DFT results

Task: estimate the r2SCAN+rVV10 result for CrCuNaTe3 (P21/m).
Answer: magnetisation μ0M 0.21 T and degree of spin polarisation at the Fermi energy 36 %

Q: What does r2SCAN+rVV10 give for C12H28Cd3N30O2 (C2)?
A: The ⟨q_Bader⟩(Cd) is 1.31 e, the ⟨q_Bader⟩(C) is 1.55 e, the ⟨q_Bader⟩(O) is -1.24 e, the ⟨q_Bader⟩(N) is -1.11 e and the ⟨q_Bader⟩(H) is 0.47 e.

Task: estimate the r²SCAN result for Li2PbTeO6 (Pnn2).
Answer: density of states effective mass for electrons 0.45 m₀, effective density of states in the conduction band at 300 K 7.7e+18 per cm³, ΔE to next CB 1.41 eV, effective hole mass 3.9 m₀, valence-band density-of-states effective mass 6.6 m₀ and effective density of states for holes at T = 300 K 4.2e+20 per cm³

Q: What does r²SCAN give for TiHg6P4Cl7 (Pa-3)?
A: The shortest P–P distance is 2.22 Å, the Ti–Cl nearest-neighbor distance is 2.42 Å, the Hg–P nearest-neighbor distance is 2.46 Å and the P–Cl nearest-neighbor distance is 3.32 Å.

Q: What does r2SCAN + spin-orbit coupling give for BaSr3Te4 (Pm-3m)?
A: The magnitude of the valence-band spin splitting is 0.00 meV, the valence-band spin-splitting constant is 0.00 eV Å, the conduction-band split-off energy is 0.009 eV, the SOC-induced conduction-band spin splitting is 0.00 meV and the spin-splitting strength α in the conduction band is 0.00 eV Å.

Q: What does r²SCAN give for KAsIF3 (P-1)?
A: The density of states effective mass for electrons is 7.5 m₀, the effective density of states in the conduction band at 300 K is 5.1e+20 per cm³, the ΔE to next CB is 0.07 eV, the effective hole mass is 4.6 m₀, the valence-band density-of-states effective mass is 7.9 m₀ and the effective density of states for holes at T = 300 K is 5.5e+20 per cm³.

Task: estimate the r2SCAN+rVV10 result for La4Te3S (R-3m).
Answer: elastic shear modulus 29.1 GPa, elastic modulus (E) 75.9 GPa, Poisson's ratio 0.31, volumetric mass density 6.40 g/cm3, bulk modulus 65.0 GPa and Ranganathan–Ostoja-Starzewski anisotropy index 4.0

Q: What does r2SCAN+rVV10 give for ZnBa2As2 (Cmc21)?
A: The mean Ba Bader volume is 29.5 Å³, the mean Zn Bader volume is 19.2 Å³ and the mean As Bader volume is 39.7 Å³.